Simulation summary

With LAK on r2SCAN geometries, we obtain for an O atom (bonded to 1 In, 1 Ga and 1 Zn; 3.56 Å from the defect) at interstitial H (charge +1; as a hydroxyl; nearest metals Ga at 2.4 Å, Ga at 2.5 Å, In at 2.7 Å, Ga at 2.8 Å and In at 3.5 Å) in underdense amorphous InGaZnO<sub>4</sub> of density 5.53 g/cm³ (remark: such values missed their lab check; a learned potential made the glass) a ¹⁷O quadrupolar coupling constant C_Q of 4.81 MHz.